1. S-FAP (Sr5(PO4)3F) in P6_3/m: r2SCAN meta-GGA optical dielectric constant 2.69, ε0 − ε∞ 6.51, refractive index n 1.64, birefringence Δn 0.004, below-gap reflectance 0.059, electronic polarisability 25.7 Å³ per formula unit [measured: refractive index 1.63 (hexagonal, single crystal, average index)]
2. WFeMn2O6 in P1: HSE06 hybrid DFT optical dielectric constant 5.09, refractive index n 2.26, birefringence Δn 0.072, below-gap reflectance 0.149, electronic polarisability 15.6 Å³ per formula unit
3. MgScO4B in Pmc2_1: HSE06 hybrid DFT optical dielectric constant 3.15, refractive index n 1.77, birefringence Δn 0.061, below-gap reflectance 0.078, electronic polarisability 7.14 Å³ per formula unit
4. AgTbBaS3 in C2/m: HSE06 hybrid DFT optical dielectric constant 5.76, refractive index n 2.40, birefringence Δn 0.028, below-gap reflectance 0.169, electronic polarisability 21.5 Å³ per formula unit
5. ThCuTlSe3 in Cmcm: HSE06 hybrid DFT optical dielectric constant 7.36, refractive index n 2.71, birefringence Δn 0.233, below-gap reflectance 0.213, electronic polarisability 26.2 Å³ per formula unit
6. La2O4 in C2/m: r2SCAN meta-GGA optical dielectric constant 4.09, ε0 − ε∞ 11.4, refractive index n 2.02, birefringence Δn 0.064, below-gap reflectance 0.114, electronic polarisability 11.3 Å³ per formula unit
7. MnBr2·2H2O in C2/m: r2SCAN+U+rVV10 and HSE06 (remark: has imaginary modes) optical dielectric constant 2.97, ε0 − ε∞ 4.80, refractive index n 1.72, birefringence Δn 0.143, below-gap reflectance 0.070, electronic polarisability 12.2 Å³ per formula unit
8. Mn2Rb3Br7 in I4/mmm: r2SCAN+U+rVV10 and HSE06 optical dielectric constant 3.14, ε0 − ε∞ 5.66, refractive index n 1.77, birefringence Δn 0.030, below-gap reflectance 0.077, electronic polarisability 38.5 Å³ per formula unit